Simulation summary

r²SCAN+U fit to orders run on HeCoF3 [I4/mcm] finished: magnon bandwidth W from a fit to the energies of magnetic configurations = 102 meV, θCW (fit to energies of magnetic configurations) = -868 K, magnon velocity from energy mapping = 32.5 km/s, mean-field Néel temperature T_N from energy mapping = 773 K
DFT-HSE06 run on RhTl2LiCl6 [P-3m1] finished: calculated smallest direct gap = 3.15 eV
DFT-PBE run on RbNaFe2O4 [P21] finished: ρ = 3.67 g/cc, cohesive energy per atom = 4.50 eV per atom
r²SCAN+rVV10 run on UBr2Cl [P2_1/m] finished: E_form = -1.97 eV per atom; vs measured: UBr2Cl (phase not stated): formation enthalpy -750.6 kJ/mol, or -1.945 eV/atom (single crystal, 298.15 K, solution calorimetry)
r²SCAN+rVV10 run on ZrIn2I6 [P2_1/c] finished: net magnetization = 0.00 μB per atom
DFT-HSE06 run on Na2CO3 [C2/m] finished: calculated smallest direct gap = 6.06 eV
r²SCAN+rVV10 run on cesium tetrachloroaluminate (CsAlCl4) [I-4] finished: E_form = -2.14 eV per atom
QSGW with the vertex run on SeS [C2] finished: vertex-corrected QSGW band gap = 2.58 eV, smallest direct gap in vertex-corrected quasiparticle self-consistent GW = 2.81 eV